Calculated properties

A (0 0 1)-oriented surface of phosphorus(V) bromide (PBr5) [Pbcm, no. 57] (film thickness 8.4 Å) was studied in MS0, where its ionization energy equals 6.25 eV.
a (1 0 0)-oriented CsLi2Sb surface [Pmmn, no. 59] (film thickness 9.5 Å) was studied in DFT (LDA), where its ionization energy equals 3.09 eV.
Within DFT-r2SCAN, a (001)-oriented film of BiO6Pb2Ru (≈8-Å-thick layer with the outermost Pb substituted by Sr, indices in the ordered crystal's lattice basis) is found to have an ionization energy of 3.24 eV.
Within DFT-HSE06, a (1 1 0)-oriented Te4Tl4Zr surface [C2/m, no. 12] (film thickness 12.1 Å) is found to have an ionization energy of 4.81 eV.
Within MS-PBEl, the (11-20) surface of KInSbH [R3m] (6.8 Å film) is found to have an ionization energy of 3.81 eV.
Within DFT-r2SCAN, the (101) surface of rutile SnO2 [P42/mnm] (8.0 Å film) is found to have an ionization energy of 7.45 eV. In experiments on SnO2 (P42/mnm), the ionisation energy is 7.9 eV.
Within DFT-r2SCAN, a (1 1 0)-oriented Ba2Hf3O8 surface [C2/m, no. 12] (film thickness 5.7 Å) is found to have an ionization energy of 5.10 eV.
Within HSE06@PBE, a (1 0 1)-oriented Ge2Si surface [I4_1/amd, no. 141] (H-passivated thin film, t = 7.7 Å) is found to have an ionization energy of 4.88 eV.
a (1 1 0)-oriented ordered Ga0.5Al0.5Bi surface [I-42d, no. 122] (film thickness 9.0 Å) was studied in DFT-r2SCAN, where its ionization energy equals 4.36 eV.
Within r2SCAN+D3(BJ), a two-dimensional crystal of ordered Hf0.6Zr0.4S0.2Se1.8 [Cm, no. 8] (1 monolayer) is found to have an ionization energy of 5.96 eV.
Within vdW-DF3-opt1, a (0 1 0)-oriented ordered CdS0.75Te0.25 surface [Cm, no. 8] (film thickness 6.4 Å) is found to have an ionization energy of 5.95 eV.
Within DFT-r2SCAN, a (11-20)-oriented C4HfSi2Ta surface [P3m1, no. 156] (film thickness 6.5 Å) is found to have an ionization energy of 3.98 eV.
Within HISS, a (0 1 0)-oriented FH2ORb surface [Pnma, no. 62] (film thickness 8.3 Å) is found to have an ionization energy of 8.58 eV.
A two-dimensional crystal of HfPt2S6 [R-3, no. 148] (layer count 2) was studied in vdW-DF3-opt1, where its ionization energy equals 6.19 eV.
Within EV93, a two-dimensional crystal of BiIn2SbTe6 [Pm, no. 6] (1 monolayer) (remark: doubtful) is found to have an ionization energy of 4.60 eV.
a (1 0 0)-oriented lanthanum ytterbium oxide perovskite surface (film thickness 12.0 Å) was studied in N12 (remark: 4f levels left out), where its ionization energy equals 5.04 eV.
Within PBEsol+D3(BJ), a (1 1 0)-oriented ordered In0.5Ga0.5As0.5Sb0.5 surface [P222_1, no. 17] (film thickness 17.3 Å) is found to have an ionization energy of 4.55 eV.
Within rVV10, a two-dimensional crystal of I2NbSSe [P-1, no. 2] (layer count 2) is found to have an ionization energy of 5.26 eV.
a (1 0 0)-oriented Ba2I2MgS2 surface [I4/mmm, no. 139] (film thickness 9.9 Å) was studied in DFT-r2SCAN, where its ionization energy equals 5.18 eV.
Within DFT-PBEsol, a (110) film of B4CO4 (about 12 Å thick (on the ordered crystal's own axes)) is found to have an ionization energy of 6.93 eV.
a (11-20)-oriented BiO3Sr surface [R-3, no. 148] (film thickness 12.2 Å) was studied in TASK, where its ionization energy equals 5.04 eV.
Within SCAN+rVV10, a (1 0 0)-oriented ordered CdS0.6Se0.4 surface [Immm, no. 71] (film thickness 7.7 Å) is found to have an ionization energy of 5.38 eV.
a (0 0 1)-oriented InO3Rh surface [Pnma, no. 62] (film thickness 10.5 Å) was studied in DFT-r2SCAN, where its ionization energy equals 5.17 eV.
Within DFT-r2SCAN, a two-dimensional crystal of Pt4S3Se7V [Cm, no. 8] (1 monolayer) (remark: doubtful) is found to have an ionization energy of 5.42 eV.